DFT results

When PdO2F5 (#1) (at 0.5 GPa) is calculated with rev-vdW-DF2, the density of states within about 0.2 eV of the Fermi energy is 0.708 states/eV per atom.

When LaNd2SnO (#123) (+2% biaxial strain in the (001) plane) is calculated with LDA (remark: doubtful), the density of states within about 0.2 eV of the Fermi energy is 4.631 states/eV per atom.

When Fe2B3 (#63) is calculated with r2SCAN, the density of states within about 0.2 eV of the Fermi energy is 0.468 states/eV per atom, the spin polarization around the Fermi energy is -15.98 %, the Voigt–Reuss–Hill shear modulus is 116.8 GPa, the isotropic Young's modulus in the Voigt–Reuss–Hill (VRH) scheme is 288.0 GPa, the largest single-site spin moment (m_max) is 2.381 μB and the isotropic Poisson ratio (VRH) is 0.233.

When AgCuSe (#194) (on the lattice of NaCuSe) is calculated with PBEsol, the density of states within about 0.2 eV of the Fermi energy is 0.088 states/eV per atom.

We ran LDA on CaZnSi (#194) (-2.25% biaxial strain in the (0001) plane) and found that its density of states within about 0.2 eV of the Fermi energy is 0.317 states/eV per atom.

When Cu3Ag (#59) (on the lattice of Cu3In) is calculated with r2SCAN, the density of states within about 0.2 eV of the Fermi energy is 0.323 states/eV per atom.

We ran PBEsol on cubic Nb3Sn (+2.4% uniaxial strain along [001]) and found that its density of states within about 0.2 eV of the Fermi energy is 1.230 states/eV per atom, its E(ε) − E(0) is 1.411 meV/atom and its uniaxial stress σ (positive in tension) is 3.306 GPa.

We ran PBEsol on FeIrPt6 (#139) and found that its density of states within about 0.2 eV of the Fermi energy is 0.899 states/eV per atom, its spin polarization around the Fermi energy is 9.02 %, its largest single-site spin moment (m_max) is 3.130 μB, its spin-orbit-induced magnetic anisotropy energy (positive for an easy axis) is -0.383 meV/atom and its uniaxial magnetocrystalline anisotropy constant Ku (positive for easy axis) is -4.226 MJ/m³.

We ran rSCAN on HfTe (#129) (+3.6% biaxial strain in the (001) plane) and found that its density of states within about 0.2 eV of the Fermi energy is 0.548 states/eV per atom and its mean carrier speed at the Fermi energy is 3.162 10⁵ m/s.

When Hf2Ir3CuSi4 (P-4m2) is calculated with OFR2, the density of states within about 0.2 eV of the Fermi energy is 0.581 states/eV per atom.

When MoPd4 (#139) is calculated with PBEsol, the density of states within about 0.2 eV of the Fermi energy is 1.045 states/eV per atom.

We ran PBEsol on V5Ru3 (#123) and found that its density of states within about 0.2 eV of the Fermi energy is 1.070 states/eV per atom, its Voigt–Reuss–Hill shear modulus is 105.8 GPa, its isotropic Young's modulus in the Voigt–Reuss–Hill (VRH) scheme is 279.5 GPa, its elastic constant C11 is 407.3 GPa, its elastic constant C12 is 206.1 GPa and its elastic constant C13 is 175.8 GPa.

When WAs (I41md) is calculated with HISS+SOC, the density of states within about 0.2 eV of the Fermi energy is 0.438 states/eV per atom and the mean carrier speed at the Fermi energy is 5.294 10⁵ m/s.

When Ru4Pd4Ni (#139) is calculated with LDA, the density of states within about 0.2 eV of the Fermi energy is 1.471 states/eV per atom.

We ran HSE12s on IrRe3 (#221) (remark: doubtful) and found that its density of states within about 0.2 eV of the Fermi energy is 0.539 states/eV per atom and its mean carrier speed at the Fermi energy is 7.593 10⁵ m/s.

We ran BLYP on Ni4Au3In3 (#10) and found that its density of states within about 0.2 eV of the Fermi energy is 0.617 states/eV per atom.

When SnZn3 (#221) (on the lattice of SnNi3) is calculated with HSE06, the density of states within about 0.2 eV of the Fermi energy is 0.192 states/eV per atom and the mean carrier speed at the Fermi energy is 19.60 10⁵ m/s.

When ScPtAuCu (#47) (+1.5% biaxial strain in the (001) plane) is calculated with HSE06, the density of states within about 0.2 eV of the Fermi energy is 0.416 states/eV per atom and the mean carrier speed at the Fermi energy is 5.971 10⁵ m/s.

When Sr6Al2O (#225) (on the lattice of Sr6In2O) is calculated with r²SCAN+rVV10, the density of states within about 0.2 eV of the Fermi energy is 1.153 states/eV per atom.

When Pr2HfN2S2 (#139) is calculated with PBEsol, the density of states within about 0.2 eV of the Fermi energy is 2.304 states/eV per atom, the spin polarization around the Fermi energy is 100 % and the largest single-site spin moment (m_max) is 1.915 μB.

When Pd6Cu (R-3) is calculated with r2SCAN, the density of states within about 0.2 eV of the Fermi energy is 1.740 states/eV per atom, the Voigt–Reuss–Hill shear modulus is 43.80 GPa, the isotropic Young's modulus in the Voigt–Reuss–Hill (VRH) scheme is 121.6 GPa, the elastic constant C11 is 260.2 GPa, the elastic constant C12 is 149.8 GPa and the elastic constant C13 is 134.2 GPa.

When LaY2Co4Ga2 (#12) is calculated with TASK (remark: doubtful: the average over energy may be far from the value at the Fermi level itself, and can even change the other way), the density of states within about 0.2 eV of the Fermi energy is 0.577 states/eV per atom.

We ran HSE06 on Sc6Sn2As (#189) and found that its density of states within about 0.2 eV of the Fermi energy is 0.646 states/eV per atom.

We ran MN15-L on Mo2CrRhN (#123) (remark: doubtful) and found that its density of states within about 0.2 eV of the Fermi energy is 0.714 states/eV per atom, its spin polarization around the Fermi energy is -5.35 % and its largest single-site spin moment (m_max) is 2.841 μB.

We ran AM05 on CrC (Fm-3m) (-3% biaxial strain in the (001) plane, other dimensions held) and found that its density of states within about 0.2 eV of the Fermi energy is 0.933 states/eV per atom, its mean carrier speed at the Fermi energy is 3.496 10⁵ m/s, its largest single-site spin moment (m_max) is 0.000 μB, its E(ε) − E(0) is 40.40 meV/atom and its mean in-plane normal stress in the tension-positive convention is -31.20 GPa.

When Ir8Ni (#139) (+2% biaxial strain in the (110) plane) is calculated with PBEsol, the density of states within about 0.2 eV of the Fermi energy is 1.137 states/eV per atom, the E(ε) − E(0) is 19.49 meV/atom and the mean in-plane normal stress in the tension-positive convention is 10.95 GPa.

When Cr2GaC MAX phase (#194) (+3% uniaxial strain along [0001], other dimensions held) is calculated with TM, the density of states within about 0.2 eV of the Fermi energy is 0.811 states/eV per atom, the E(ε) − E(0) is 10.76 meV/atom and the uniaxial stress σ (positive in tension) is 9.851 GPa.

We ran HSE06 on CrPt4NiP (#123) and found that its density of states within about 0.2 eV of the Fermi energy is 0.376 states/eV per atom, its spin polarization around the Fermi energy is 38.91 % and its largest single-site spin moment (m_max) is 3.451 μB.

We ran rev-vdW-DF2 on W2VS3Se3 (#8) (+3% biaxial strain in the (100) plane) and found that its density of states within about 0.2 eV of the Fermi energy is 0.410 states/eV per atom, its E(ε) − E(0) is 11.86 meV/atom and its mean in-plane normal stress in the tension-positive convention is 3.210 GPa.

We ran r2SCAN on TiCo4Ga3 (#47) (remark: doubtful: a missing or small moment may come from starting with too little spin, or none) and found that its density of states within about 0.2 eV of the Fermi energy is 0.456 states/eV per atom.

When Hf2ZrCo (#36) (-0.8% uniaxial strain along [100]) is calculated with r²SCAN+rVV10, the density of states within about 0.2 eV of the Fermi energy is 1.168 states/eV per atom.

When Ti6NiAs2 (P-62m) is calculated with vdW-DF2, the density of states within about 0.2 eV of the Fermi energy is 0.834 states/eV per atom.